DFT results

When AlB2-type UB2 is calculated with GGA-PBEsol, the f-electron excitation energy to the unoccupied bands in the Hubbard-I approximation is 3.1 eV.

When SmBiPo (P4/nmm) is calculated with GGA-PBEsol, the f-electron excitation energy to the unoccupied bands in the Hubbard-I approximation is 6.4 eV.

We ran GGA-PBEsol on orthorhombic TmAg4Zn (No. 36) and found that its f-electron excitation energy to the unoccupied bands in the Hubbard-I approximation is 5.5 eV.

We ran GGA-PBEsol on EuTaO4 (P2/c) and found that its f-electron excitation energy to the unoccupied bands in the Hubbard-I approximation is 8.4 eV.

When EuMoO3N (Cc) is calculated with GGA-PBEsol, the f-electron excitation energy to the unoccupied bands in the Hubbard-I approximation is 7.8 eV.

We ran GGA-PBEsol on hexagonal KYbO2 (No. 194) and found that its f-electron excitation energy to the unoccupied bands in the Hubbard-I approximation is 6.8 eV.

When tetragonal Sm2Y2BiSb (No. 107) is calculated with GGA-PBEsol, the f-electron excitation energy to the unoccupied bands in the Hubbard-I approximation is 5.7 eV.

We ran GGA-PBEsol on tetragonal Eu2MoO6 (No. 121) and found that its f-electron excitation energy to the unoccupied bands in the Hubbard-I approximation is 8.1 eV.